## L10 CoPd, FM ordering
DFT (PBE) results
E_f: 0.08 eV/atom

## AgNaS in Cmcm
AM05 results
directional harmonic mean hole mass ⟨1/mh*⟩⁻¹: 0.502 m_0
frequency of the highest optical mode at Γ in the computed cell: 326.7 1/cm

## orthorhombic Zn7S6Se in Imm2, (001) plane strained biaxially by -1.5%
Stillinger-Weber (force field) results
E_strain: 3.248 meV per atom
mean biaxial stress (tension positive): -1.776 GPa

## hexagonal lithium nitride in P6/mmm, (0001) plane strained biaxially by +0.5%
AM05 results
effective mass of electrons: 0.28 m_0

## orthorhombic CoNi2Ru in Cmmm
DFT (PBE) results
volume per atom: 11.8 Å3/atom

## hexagonal TaWSe4 in P-6m2
vdW-DF-cx results
volume per atom: 20.8 Å3/atom

## tetragonal MgPd6Au in P4/mmm
DFT (PBEsol) results
volume per atom: 15.0 Å3/atom

## rhombohedral HfTiC in R3m, (0001) plane strained biaxially by -0.5%
MACE-MPA-0 (machine-learned potential) results
volume per atom: 14.6 Å3/atom

## Ca2GdCo6Zn9 in P6/mmm
PBE+U results
E_f: -0.17 eV/atom

## monoclinic In5AlN6 in Cm, at 5 GPa
DFT (PBEsol) results
volume per atom: 14.1 Å3/atom

## hexagonal LiBiO2 in P-6m2
PBE+D3(BJ) results
E_f: -1.41 eV/atom

## MnFeBr4, sheet, +1% uniaxial strain in its plane, at right angles to a shortest lattice vector
r2SCAN meta-GGA results
remark: doubtful: it includes the strain energy of another functional's geometry
E_strain: -1.284 meV per atom